Calculated properties

Crystal & Space group & System & Method & Remark & Result \\
\hline
InGa$_{3}$Te$_{2}$S$_{2}$ & #156 & under 6 GPa & PBE0-1/3 & - & theoretical smallest direct gap 1.908 eV \\
Ga$_{4}$AsP$_{2}$Sb & #82 & - & r²SCAN & - & formation energy -0.4 eV per atom \\
Mg-Pd-Al compound Mg$_{2}$Pd$_{2}$Al & #12 & - & OFR2 & - & density of states within about 0.4 eV of the Fermi level 0.354 states/eV per atom \\
La-Sc-Ga compound LaScGa$_{2}$ & #123 & uniaxial strain ∥ [001]: +0.5% & r²SCAN & - & mean transverse strain -0.167 % \\
SrGeNb2O8 & C2/m & -3% biaxial strain in the (001) plane, other dimensions held & HSE & without LO-TO splitting & highest zone-center phonon frequency 947 cm⁻¹ \\
La-Ag-Al compound LaAg$_{2}$Al$_{2}$ & #139 & lattice fixed to that of LaAg$_{2}$Sn$_{2}$ & LDA & - & density of states within about 0.2 eV of the Fermi level 0.828 states/eV per atom \\
TaNb$_{5}$AsSb$_{5}$ & #44 & - & r²SCAN & - & density of states within about 0.4 eV of the Fermi level 0.338 states/eV per atom \\
niobium nickel silicide NbNiSi & #139 & - & GGA-PBEsol & - & formation energy -0.8 eV per atom \\
Si$_{4}$Ge$_{3}$Sn & #8 & - & HSE & - & lowest optical phonon at the zone centre (negative if imaginary) 38.85 cm⁻¹ \\
Hg$_{2}$MnZnS$_{2}$Se$_{2}$ & #8 & - & GGA-PBEsol & not the ground state & volume 24 Å³ per atom \\
niobium tungsten oxide NbWO$_{4}$ & #10 & - & GGA-PBEsol & - & density of states within about 0.2 eV of the Fermi level 0.547 states/eV per atom \\
Sr-Cu-Sn compound SrCuSn$_{3}$ & #107 & - & LDA & - & volume 24 Å³ per atom \\
calcium mercury zinc telluride Ca$_{2}$HgZnTe$_{4}$ & #160 & - & DD-r2SCANH & - & theoretical smallest direct gap 1.677 eV \\
magnesium titanium oxide Mg$_{2}$TiO$_{4}$ & #12 & - & r²SCAN & - & mean distance from the Ti site to its 6 nearest neighbours 1.994 Å \\
NaBaAgVSe$_{4}$ & #82 & - & SevenNet-0 (machine-learned potential) & without LO-TO splitting & highest zone-center phonon frequency 269 cm⁻¹ \\
Ag2AuTlTiTe4 & P-42m & - & MACE-MPA-0 (machine-learned potential) & - & elastic constant C11 30.37 GPa; elastic constant C12 26.48 GPa; elastic constant C13 24.43 GPa; elastic constant C33 33.84 GPa; elastic constant C44 -5.77 GPa \\